First-principles data

r2SCAN predicts that the (100) surface plane of BeSiP2 (Pna21, no. 33) has a surface energy σ of 1.1 J m-2.
r2SCAN predicts that the (10-11) surface plane of ZrTi2 (P6/mmm, no. 191) has a surface energy σ of 1.8 J m-2.
r2SCAN predicts that the (100) surface plane of galenobismutite (PbBi2S4) has a surface energy σ of 0.2 J m-2.
r2SCAN gives the (100) surface plane of LiMgGa (Pnma, no. 62) a surface energy σ of 0.7 J m-2.
r2SCAN+rVV10 gives the (001) surface of Cs2MgGeTe4 (C2/c) a surface energy σ of 0.2 J m-2.
r2SCAN gives the (110) surface of CsBa2SiO4F (I4/mcm) a surface energy σ of 0.6 J m-2.
r2SCAN predicts that the (001) surface plane of orthorhombic BiTaO4 has a surface energy σ of 0.9 J m-2.
PBEsol gives the (061) surface plane of BaCu4Te2 (Cmmm, no. 65) a surface energy σ of 0.5 J m-2.
r2SCAN gives the (100) surface of BeSi4S9 (P42/mnm) a surface energy σ of 0.1 J m-2.
r2SCAN gives the (100) surface plane of Ag2AuPSe4 (Pmn21, no. 31) (remark: perhaps lowered by a distortion) a surface energy σ of 0.2 J m-2.
r2SCAN gives the (110) surface plane of PbTiO3 (Cmcm, no. 63) a surface energy σ of 0.8 J m-2.
r2SCAN gives the (11-21) surface plane of NiAs-type FeN (remark: perhaps lowered by a distortion) a surface energy σ of 1.6 J m-2.
r2SCAN predicts that the (010) surface plane of LiBO2 (C2/m, no. 12) has a surface energy σ of 0.3 J m-2.
PBEsol gives the (01-18) surface plane of BaPt2Au (R-3m, no. 166) a surface energy σ of 1.0 J m-2.
r2SCAN+rVV10 predicts that the (20-1) surface plane of Zn2Sn2Sb3As (C2, no. 5) has a surface energy σ of 0.7 J m-2.
r2SCAN+rVV10 predicts that the (120) surface plane of InAl4As5 (I-4, no. 82) has a surface energy σ of 0.9 J m-2.